Calculations on tin(II) sulfide (SnS) (P21/m) (-2% biaxial strain in the (001) plane) with r2SCAN+rVV10 yield an elastic strain energy of 5.565 meV/atom and an average in-plane normal stress (+ tensile, − compressive) of -1.837 GPa.